- gaseous RhHCp(OH): ωB97X-D3(BJ) dipole moment μ 3.45 D
- gaseous GeH2(thf), name: dihydrido(tetrahydrofuran)germanium: ωB97M-V without VV10//ωB97X-D3(BJ) μ 4.71 D
- an isolated pair of neutral Si and Te atoms, lowest electronic state found, positive if the Te end is positive: scalar-relativistic r2SCAN dipole moment at R = 0.6 Å 0.97 D, dipole moment at R = 0.7 Å 4.42 D, dipole moment at R = 0.8 Å 4.70 D, dipole moment at R = 0.9 Å 4.01 D, dipole moment at R = 1 Å 3.31 D, dipole moment at R = 1.1 Å 2.74 D
- two-atom system of uncharged Y and In in free space, lowest electronic state found, positive when In carries the partial positive charge: scalar-relativistic r2SCAN dipole moment at R = 2.2 Å -2.58 D, dipole moment at R = 2.4 Å -1.57 D, dipole moment at R = 2.6 Å -1.80 D